Relaxed structures from a DFT study of atomic H adsorbed on Al/Ni-terminated NiAl(110) precovered with 7.5 I per nm²

They can include metastable forms and reference structures, such as a clean host or a free molecule. Learned potentials proposed many of the starting structures, and made any amorphous part.

A slab (Al32HI7Ni32), relaxed in rev-vdW-DF2 with the first 32 atoms held:
72
Lattice="9.9787 0 0 -3.3262 9.408 0 0 0 22.5" pbc="T T F"
Ni 0 0 6
Al 2.495 0 6
Ni 4.989 0 6
Al 7.484 0 6
Al -0.832 2.352 6
Ni 1.663 2.352 6
Al 4.158 2.352 6
Ni 6.652 2.352 6
Ni -1.663 4.704 6
Al 0.832 4.704 6
Ni 3.326 4.704 6
Al 5.821 4.704 6
Al -2.495 7.056 6
Ni 0 7.056 6
Al 2.495 7.056 6
Ni 4.989 7.056 6
Al 0.832 1.176 8.037
Ni 3.326 1.176 8.037
Al 5.821 1.176 8.037
Ni 8.316 1.176 8.037
Ni 0 3.528 8.037
Al 2.495 3.528 8.037
Ni 4.989 3.528 8.037
Al 7.484 3.528 8.037
Al -0.832 5.88 8.037
Ni 1.663 5.88 8.037
Al 4.158 5.88 8.037
Ni 6.653 5.88 8.037
Ni -1.663 8.232 8.037
Al 0.832 8.232 8.037
Ni 3.326 8.232 8.037
Al 5.821 8.232 8.037
Al 2.507 0.019 10.03
Al -0.795 2.337 10.02
Al 4.17 2.354 10.046
Al 0.839 4.715 10.03
Al 5.811 4.684 9.99
Al 7.475 7.063 10.028
Al 4.16 9.371 10.009
Ni 9.971 0.007 10.108
Ni 6.677 2.336 10.064
Ni 1.715 2.405 10.147
Ni -1.656 4.691 10.066
Al 2.502 7.046 10.082
Ni 4.983 7.013 10.129
Ni -0.004 7.071 10.087
Ni 1.671 9.398 10.082
Ni 3.313 4.68 10.173
Ni 0.038 3.537 11.943
Ni 6.62 5.811 11.921
Ni -1.648 8.258 11.947
Ni 8.28 1.1 11.971
Ni 3.33 1.213 11.991
Al 7.546 3.477 12.023
Ni 5.006 3.56 11.964
Ni 1.63 5.813 12.006
Al 0.886 1.173 12.09
Al 5.796 1.206 12.057
Al -0.905 5.906 12.05
Al 0.86 8.209 12.107
Ni 3.435 8.258 12.055
Al 4.111 5.884 12.186
Al 5.885 8.181 12.15
Al 2.547 3.516 12.523
H 7.2 0.246 12.86
I -0.719 2.248 14.149
I 6.215 4.46 14.184
I 4.349 0.48 14.335
I 0.381 5.969 14.342
I -2.476 8.341 14.437
I 3.803 7.28 14.55
I 2.7 3.449 15.266

A slab (Al32HI7Ni32), relaxed in rev-vdW-DF2 with the first 32 atoms held:
72
Lattice="9.9787 0 0 -3.3262 9.408 0 0 0 22.5" pbc="T T F"
Ni 0 0 6
Al 2.495 0 6
Ni 4.989 0 6
Al 7.484 0 6
Al -0.832 2.352 6
Ni 1.663 2.352 6
Al 4.158 2.352 6
Ni 6.652 2.352 6
Ni -1.663 4.704 6
Al 0.832 4.704 6
Ni 3.326 4.704 6
Al 5.821 4.704 6
Al -2.495 7.056 6
Ni 0 7.056 6
Al 2.495 7.056 6
Ni 4.989 7.056 6
Al 0.832 1.176 8.037
Ni 3.326 1.176 8.037
Al 5.821 1.176 8.037
Ni 8.316 1.176 8.037
Ni 0 3.528 8.037
Al 2.495 3.528 8.037
Ni 4.989 3.528 8.037
Al 7.484 3.528 8.037
Al -0.832 5.88 8.037
Ni 1.663 5.88 8.037
Al 4.158 5.88 8.037
Ni 6.653 5.88 8.037
Ni -1.663 8.232 8.037
Al 0.832 8.232 8.037
Ni 3.326 8.232 8.037
Al 5.821 8.232 8.037
Al 4.147 2.33 9.988
Al -0.833 2.362 10.038
Al 5.81 4.712 10.03
Al 2.508 7.023 10.03
Al -2.469 7.079 10.047
Al -0.817 9.403 10.025
Al 4.188 9.398 10.002
Ni 0.043 0.055 10.137
Ni 1.635 2.319 10.146
Ni 6.662 2.34 10.078
Al 0.826 4.69 10.057
Ni 3.325 4.658 10.101
Ni 8.308 4.717 10.101
Ni 0.012 7.054 10.11
Ni 5.004 7.074 10.095
Ni 1.676 9.393 10.08
Ni 8.332 1.155 11.947
Ni 4.94 3.468 11.916
Ni 3.347 8.204 11.937
Al 5.863 1.135 12.039
Ni 3.354 1.181 11.974
Ni -0.034 3.471 12.007
Ni 1.714 5.855 11.983
Ni 6.641 5.908 11.951
Ni -1.599 8.303 12.026
Al 2.446 3.515 12.148
Al 7.4 3.562 12.068
Al -0.821 5.869 12.129
Al 0.914 8.179 12.117
Al 5.899 8.231 12.104
Al 4.173 5.857 12.153
Al 0.788 1.223 12.582
H 2.341 0.233 12.774
I 4.533 2.189 14.193
I 4.147 9.289 14.167
I -1.273 3.633 14.357
I 5.92 6.085 14.437
I -0.563 7.463 14.415
I 2.222 5.099 14.458
I 0.991 1.088 15.296

A slab (Al32HI7Ni32), relaxed in rev-vdW-DF2 with the first 32 atoms held:
72
Lattice="9.9787 0 0 -3.3262 9.408 0 0 0 22.5" pbc="T T F"
Ni 0 0 6
Al 2.495 0 6
Ni 4.989 0 6
Al 7.484 0 6
Al -0.832 2.352 6
Ni 1.663 2.352 6
Al 4.158 2.352 6
Ni 6.652 2.352 6
Ni -1.663 4.704 6
Al 0.832 4.704 6
Ni 3.326 4.704 6
Al 5.821 4.704 6
Al -2.495 7.056 6
Ni 0 7.056 6
Al 2.495 7.056 6
Ni 4.989 7.056 6
Al 0.832 1.176 8.037
Ni 3.326 1.176 8.037
Al 5.821 1.176 8.037
Ni 8.316 1.176 8.037
Ni 0 3.528 8.037
Al 2.495 3.528 8.037
Ni 4.989 3.528 8.037
Al 7.484 3.528 8.037
Al -0.832 5.88 8.037
Ni 1.663 5.88 8.037
Al 4.158 5.88 8.037
Ni 6.653 5.88 8.037
Ni -1.663 8.232 8.037
Al 0.832 8.232 8.037
Ni 3.326 8.232 8.037
Al 5.821 8.232 8.037
Al 2.493 0.009 10.012
Al 7.48 0.013 10.043
Al 4.153 2.346 10.026
Al 9.133 2.352 10.043
Al 0.828 4.692 10.021
Al 5.825 4.71 10.025
Ni 0.024 7.038 10.036
Al 2.505 7.064 10.021
Al 7.475 7.055 10.012
Ni 1.627 2.337 10.11
Ni 6.663 2.345 10.108
Ni -1.667 4.733 10.123
Ni 3.337 4.696 10.084
Ni 4.991 7.095 10.109
Ni 1.635 9.402 10.123
Ni -3.314 9.4 10.172
Ni 3.3 1.179 11.944
Ni 4.992 3.526 11.925
Ni 1.648 5.89 11.889
Ni 6.64 5.903 11.944
Ni -1.702 8.26 11.909
Ni 8.291 1.193 11.997
Ni -0.013 3.534 11.961
Ni 3.317 8.242 11.961
Al 2.492 3.515 12.106
Al 4.169 5.887 12.105
Al -0.839 5.953 12.144
Al 0.761 8.214 12.143
Al 0.785 1.214 12.244
Al 5.793 1.176 12.169
Al 7.474 3.553 12.169
Al 5.77 8.262 12.244
H -0.852 7.656 13.121
I 2.739 5.12 14.321
I 2.457 1.208 14.437
I 5.722 3.01 14.373
I -0.669 4.429 14.389
I 6.333 6.69 14.437
I 2.254 8.563 14.388
I 8.742 0.876 14.518

A slab (Al32HI7Ni32), relaxed in rev-vdW-DF2 with the first 32 atoms held:
72
Lattice="9.9787 0 0 -3.3262 9.408 0 0 0 22.5" pbc="T T F"
Ni 0 0 6
Al 2.495 0 6
Ni 4.989 0 6
Al 7.484 0 6
Al -0.832 2.352 6
Ni 1.663 2.352 6
Al 4.158 2.352 6
Ni 6.652 2.352 6
Ni -1.663 4.704 6
Al 0.832 4.704 6
Ni 3.326 4.704 6
Al 5.821 4.704 6
Al -2.495 7.056 6
Ni 0 7.056 6
Al 2.495 7.056 6
Ni 4.989 7.056 6
Al 0.832 1.176 8.037
Ni 3.326 1.176 8.037
Al 5.821 1.176 8.037
Ni 8.316 1.176 8.037
Ni 0 3.528 8.037
Al 2.495 3.528 8.037
Ni 4.989 3.528 8.037
Al 7.484 3.528 8.037
Al -0.832 5.88 8.037
Ni 1.663 5.88 8.037
Al 4.158 5.88 8.037
Ni 6.653 5.88 8.037
Ni -1.663 8.232 8.037
Al 0.832 8.232 8.037
Ni 3.326 8.232 8.037
Al 5.821 8.232 8.037
Al 2.466 0.021 10.004
Al 7.473 0 9.993
Al 9.131 2.352 10.019
Al 0.843 4.737 10.043
Al 5.808 4.704 10.012
Al 2.491 7.052 10.017
Al 7.481 7.06 10.02
Ni 4.986 0.027 10.104
Ni 6.618 2.307 10.123
Ni 1.662 2.396 10.114
Al 4.139 2.354 10.06
Ni -1.661 4.7 10.064
Ni 3.316 4.689 10.134
Ni 0.002 7.095 10.075
Ni 5.015 7.069 10.096
Ni 6.597 9.384 10.12
Ni 0.036 3.574 11.934
Ni 6.709 5.893 11.945
Ni -1.693 8.221 11.919
Ni 3.354 8.267 11.914
Ni 8.238 1.105 11.967
Al 0.757 1.216 12.031
Ni 3.295 1.159 11.958
Ni 4.998 3.502 11.95
Al 7.481 3.527 12.034
Ni 1.732 5.885 11.991
Al -0.823 5.918 12.102
Al 4.154 5.915 12.09
Al 0.849 8.242 12.092
Al 5.726 1.174 12.438
Al 2.521 3.538 12.446
Al 5.836 8.185 12.446
H 4.105 9.386 12.847
I 2.11 0.167 14.088
I 9.008 2.587 14.131
I 5.817 4.738 14.1
I 0.899 6.596 14.347
I 5.663 0.967 15.079
I 5.571 8.149 15.126
I 2.558 3.53 15.179

A slab (Al32HI7Ni32), relaxed in rev-vdW-DF2 with the first 32 atoms held:
72
Lattice="9.9787 0 0 -3.3262 9.408 0 0 0 22.5" pbc="T T F"
Ni 0 0 6
Al 2.495 0 6
Ni 4.989 0 6
Al 7.484 0 6
Al -0.832 2.352 6
Ni 1.663 2.352 6
Al 4.158 2.352 6
Ni 6.652 2.352 6
Ni -1.663 4.704 6
Al 0.832 4.704 6
Ni 3.326 4.704 6
Al 5.821 4.704 6
Al -2.495 7.056 6
Ni 0 7.056 6
Al 2.495 7.056 6
Ni 4.989 7.056 6
Al 0.832 1.176 8.037
Ni 3.326 1.176 8.037
Al 5.821 1.176 8.037
Ni 8.316 1.176 8.037
Ni 0 3.528 8.037
Al 2.495 3.528 8.037
Ni 4.989 3.528 8.037
Al 7.484 3.528 8.037
Al -0.832 5.88 8.037
Ni 1.663 5.88 8.037
Al 4.158 5.88 8.037
Ni 6.653 5.88 8.037
Ni -1.663 8.232 8.037
Al 0.832 8.232 8.037
Ni 3.326 8.232 8.037
Al 5.821 8.232 8.037
Ni 0.009 0.022 10.046
Al 2.502 0.007 10.007
Al 7.482 0.001 10.003
Al 9.125 2.358 10.027
Al 0.824 4.709 10.041
Al 5.817 4.694 10.007
Al -2.484 7.048 10.02
Ni 4.972 7.04 10.046
Al 2.482 7.074 10.027
Ni 5.015 0.036 10.142
Ni 6.627 2.316 10.142
Ni 1.67 2.379 10.104
Al 4.148 2.359 10.078
Ni -1.658 4.719 10.111
Ni 3.303 4.688 10.104
Ni -0.012 7.046 10.111
Ni 0.031 3.554 11.948
Ni 1.649 5.842 11.948
Ni 6.695 5.88 11.944
Ni -1.649 8.192 11.944
Ni 8.27 1.077 11.997
Al 0.792 1.197 12.03
Ni 3.296 1.173 11.973
Ni 4.982 3.558 11.973
Al 4.125 5.91 12.03
Al 5.89 8.183 12.013
Ni 3.404 8.308 11.997
Al 7.475 3.523 12.052
Al 0.833 8.242 12.052
Al 5.739 1.234 12.445
Al 2.487 3.533 12.432
Al -0.828 5.878 12.452
H 4.511 9.158 12.914
I 2.175 0.077 14.136
I 8.993 2.475 14.106
I 5.642 4.98 14.136
I 2.327 7.16 14.106
I 5.725 1.244 15.144
I 2.416 3.584 15.141
I -0.942 5.958 15.191

A slab (Al32I7Ni32), relaxed in rev-vdW-DF2 with the first 32 atoms held:
71
Lattice="9.9787 0 0 -3.3262 9.408 0 0 0 22.5" pbc="T T F"
Ni 0 0 6
Al 2.495 0 6
Ni 4.989 0 6
Al 7.484 0 6
Al -0.832 2.352 6
Ni 1.663 2.352 6
Al 4.158 2.352 6
Ni 6.652 2.352 6
Ni -1.663 4.704 6
Al 0.832 4.704 6
Ni 3.326 4.704 6
Al 5.821 4.704 6
Al -2.495 7.056 6
Ni 0 7.056 6
Al 2.495 7.056 6
Ni 4.989 7.056 6
Al 0.832 1.176 8.037
Ni 3.326 1.176 8.037
Al 5.821 1.176 8.037
Ni 8.316 1.176 8.037
Ni 0 3.528 8.037
Al 2.495 3.528 8.037
Ni 4.989 3.528 8.037
Al 7.484 3.528 8.037
Al -0.832 5.88 8.037
Ni 1.663 5.88 8.037
Al 4.158 5.88 8.037
Ni 6.653 5.88 8.037
Ni -1.663 8.232 8.037
Al 0.832 8.232 8.037
Ni 3.326 8.232 8.037
Al 5.821 8.232 8.037
Al 2.507 0.019 10.046
Al 4.168 2.347 10.043
Al -0.808 2.358 9.998
Al 0.821 4.71 10.042
Al 5.796 4.699 9.998
Al 2.483 7.038 10.048
Al 7.471 7.077 10.024
Al 4.169 9.387 10.026
Ni 0.007 0.035 10.097
Ni 6.665 2.357 10.069
Ni 8.301 4.7 10.069
Ni 4.98 7.021 10.099
Ni -0.013 7.071 10.093
Ni 1.675 9.393 10.093
Ni 1.699 2.392 10.155
Ni 3.292 4.665 10.158
Ni 8.339 1.184 11.927
Ni 6.63 5.875 11.925
Ni 3.347 1.237 11.995
Ni 0.007 3.502 11.956
Al 7.484 3.528 12.042
Ni 4.984 3.555 11.955
Ni 1.641 5.819 11.994
Ni -1.687 8.239 11.96
Ni 3.349 8.223 11.964
Al 0.888 1.165 12.14
Al 5.881 1.161 12.067
Al -0.891 5.894 12.067
Al 4.101 5.889 12.145
Al 0.83 8.232 12.13
Al 5.82 8.233 12.148
Al 2.494 3.528 12.529
I 8.961 2.404 14.174
I 6.012 4.657 14.173
I 4.494 0.776 14.338
I 0.493 6.281 14.337
I 3.954 7.72 14.456
I -2.299 8.74 14.451
I 2.499 3.533 15.27
